optB88-vdW//rev-vdW-DF2 run on reaction SiH3CH3* → CH3* + SiH3* on Si-terminated MnP-type RhSi(011) (axes b < a < c) precovered with 8.8 Cl per nm², 1.58 nm² cell (remark: the same calculation in rev-vdW-DF2 missed its lab check on clean surfaces' barriers; the saddle has no imaginary mode on a rigid slab; it binds differently on the clean surface) finished: energy of the transition state less that on the clean surface, both relative to the gas = -0.69 eV